First-principles data

| Crystal | Space group | Case | Method | Remark | Result |
|---|---|---|---|---|---|
| rhombohedral Si$_5$Ge$_4$Sn | R3m | at a pressure of 1 GPa | LDA | - | electronic density of states near the Fermi level (within about 0.2 eV) 0.092 states/eV per atom |
| HfTi2Si3 | Cmmm | at 12 GPa | GGA-PBEsol | doubtful | electronic density of states near the Fermi level (within about 0.2 eV) 0.454 states/eV per atom |
| tetragonal TiCoAgAl | P4mm | - | GGA-PBEsol | - | electronic density of states near the Fermi level (within about 0.2 eV) 0.876 states/eV per atom; Hill shear modulus 55.59 GPa; polycrystalline Young's modulus (Hill) 147.8 GPa; elastic stiffness coefficient c$_{11}$ 195.7 GPa; elastic stiffness coefficient c$_{12}$ 117.3 GPa; elastic stiffness coefficient c$_{13}$ 124.0 GPa |
| tetragonal Hf$_2$Ge | I4/mcm | (100)-plane biaxial strain: +1.5% | r²SCAN | - | electronic density of states near the Fermi level (within about 0.2 eV) 0.350 states/eV per atom; average in-plane stress (tensile positive) 4.327 GPa |